[r2SCAN meta-GGA] O6Pb2RuTi (Pmm2) (remark: doubtful: the k-mesh, or the interpolation on it, may be too coarse): density of states within about 0.2 eV of the Fermi energy = 0.136 states/eV per atom, spin polarisation of the electronic states near the Fermi level = -81.37 %
[PET-OMat-S (machine-learned potential)] N3Nb2Ta (C2/m): volume per atom = 10.9 Å^3/atom
[DFT (PBEsol)] kesterite-type Cu2S4SnZn, +2% equibiaxial strain in (001): lattice strain Δd/d_0 of the (001) planes = -2.586 %
[CHGNet 0.3.0+D3(BJ) (machine-learned potential)] ordered In0.4Ga0.4Al0.2N (C2221), uniaxial strain ε = -1% along [010]: E(ε) − E(0) = 0.233 meV per atom, uniaxial normal stress (compression negative) = -0.485 GPa
[DFT (PBE)] CrO2Pt (C2/m): mean Pt-site bond distance (CN = 2) = 2.027 angstrom
[MACE-MPA-0 (machine-learned potential)] In2AsSb (R3m), +2% uniaxial strain along [1-100], other dimensions held: E(ε) − E(0) = 3.045 meV per atom, uniaxial normal stress (compression negative) = 1.457 GPa
[PET-MAD-S 1.6 (machine-learned potential)] CdHg2SeTe2 (P3m1): lowest zone-center optical phonon frequency (negative if imaginary) = 14.90 cm^-1
[DFT (PBEsol)] Al2FeMnSn2 (P-4m2): density of states within about 0.2 eV of the Fermi energy = 0.741 states/eV per atom, spin polarisation of the electronic states near the Fermi level = -54.08 %, highest spin magnetic moment among all atomic sites = 1.933 μ_B
[r2SCAN meta-GGA] Mo3Ta2W2 (C2/m), -2.4% equibiaxial strain in (001): density of states within about 0.2 eV of the Fermi energy = 0.427 states/eV per atom, E(ε) − E(0) = 21.46 meV per atom, ⟨σ_∥⟩ (tension positive) = -8.681 GPa
[DFT (PBE)] ZrNiCu (P-62m), +1.5% uniaxial strain along [1-100], other dimensions held: density of states within about 0.2 eV of the Fermi energy = 0.752 states/eV per atom, E(ε) − E(0) = 1.912 meV per atom, uniaxial normal stress (compression negative) = 2.789 GPa
[DFT (PBE)] diamond cubic Si (Fd-3m): bulk modulus = 89 GPa; vs expt.: bulk modulus = 99 GPa (experimental reference value)
[revPBE] In3Sn (Cmmm): density of states within about 0.2 eV of the Fermi energy = 0.463 states/eV per atom, mean Fermi speed = 9.716 10⁵ m/s